* the reaction CH2CO* → CHCO* + H* on Ru(10-11): rev-vdW-DF2 breaking C-H bond distance at the TS 1.58 angstrom, TS imaginary mode frequency with a frozen slab (absolute value) 919 cm⁻¹, q_Bader(ads) at the TS -0.91 e, zero-point energy contribution to the forward activation barrier -0.17 eV
* reaction cod* → cyclo[CH2CH2CHCHCH2CHCHCH]* + H* on Rh(111), cod: 1,5-cyclooctadiene: rev-vdW-DF2 breaking C-H bond distance at the TS 1.33 angstrom, TS imaginary mode frequency with a frozen slab (absolute value) 293 cm⁻¹, q_Bader(ads) at the TS -0.09 e, zero-point energy contribution to the forward activation barrier -0.11 eV